With LAK, we obtain for substitutional O_N in the a-ZrO2-based stack between TiN(001) electrodes, O excess 5.2 nm⁻² (in the electrode's outer plane at interface 1, at a site bonded to 5 Ti, 8.6×10¹³ per cm²) (remark: one site in one model; only its sign was checked against measurements) a ΔSBH for electrons (positive = increase in effective work function) of -0.03 eV.
With r2SCAN, we obtain for interstitial O in a stack of monoclinic HfO2(010) sandwiched between TiN(001) electrodes (2.1 Å from the electrode's outer plane at interface 1, 9.4×10¹³ per cm²) (remark: one site in one model; the defect moves or rebonds away from this site; includes another atom's leaving its site; includes a wider rearrangement of the stack; only its sign was checked against measurements) a ΔSBH for electrons (positive = increase in effective work function) of 0.59 eV.